{"compound": "Ti8C5", "space_group": "R-3m", "method": "r2SCAN", "DOS within ~0.4 eV of E_F [states/eV per atom]": 0.463}
{"compound": "Pt2CoMn", "space_group": "Pmmm", "method": "LDA", "DOS within ~0.4 eV of E_F [states/eV per atom]": 1.121, "maximum spin magnetic moment on a single atom [μB]": 3.236}
{"compound": "HfZrTi2S8", "space_group": "Pmm2", "method": "r2SCAN", "remark": "doubtful: the average over energy may be far from the value at the Fermi level itself, and can even change the other way", "DOS within ~0.4 eV of E_F [states/eV per atom]": 0.115}
{"compound": "Ni5Cu3Al4", "space_group": "P3m1", "method": "PBEsol", "DOS within ~0.4 eV of E_F [states/eV per atom]": 0.488}